DFT results

Cu(111) under 1.5% of biaxial compression was studied in RPBE, where its E_vac − E_F equals 4.64 eV.
The (20-21) surface of Ru [P63/mmc, hexagonal] (vicinal surface without reconstruction, (10-11) terraces ending in two closely spaced planes, edge termination ranked second in stability by PBEsol, whose most undercoordinated atom is 6-coordinate Ru) was studied in LDA on rescaled PBEsol geometries (remark: not checked against measurements), where its E_vac − E_F equals 4.85 eV. Measurements on Ru (hcp, P63/mmc) find a work function of 4.71 eV (298 K).